Calculated properties

C (Fd-3m), B on C's site next to O on C's site, charge -2, spin 1/2, about C1 symmetry, nucleus: C with 4 C at 1.53 to 1.55 Å, 2.33 Å from the atom with the most spin, the higher in isotropic coupling's size of 2 such by PBEsol on HSE06 geometries -> isotropic ¹³C hyperfine coupling constant 38.2 MHz, b(¹³C) (where A∥ = a + 2b) 2.84 MHz, atomic spin population (Voronoi partitioning) 0.029 electrons
4H-silicon carbide (P63mc, No. 186), C–C defect pair (C(i)–C(Si)), 4H polytype, charge -1, spin 1/2, on the quasi-cubic site of Si, about Cs symmetry, nucleus: C with 1 C at 1.58 Å and 3 Si at 1.84 to 1.94 Å, 2.4 Å from the atom with the most spin, mean of 2 alike by HSE06 -> isotropic ¹³C hyperfine coupling constant 45.4 MHz, b(¹³C) (where A∥ = a + 2b) 3.97 MHz, atomic spin population (Voronoi partitioning) 0.041 electrons, local s-channel spin population (PAW-sphere projection) 0.007 electrons, integrated p spin density inside the atomic PAW sphere 0.020 electrons